Simulation summary

Calculations on adsorbed atomic B on the (110) surface of Mo [Im-3m] (unreconstructed, with the step along [1-11], on the vicinal (5 4 -1) surface with terraces 11.5 Å wide, one B per 8.1 Å of step, with B at the step, bonded to 2 Mo of the step's foot, 1 Mo of the terrace and 1 Mo of the step's edge) with RPBE on rescaled PBEsol geometries (remark: not checked against measurements) yield a relative energy ΔE with respect to the most favorable terrace site of -0.39 eV.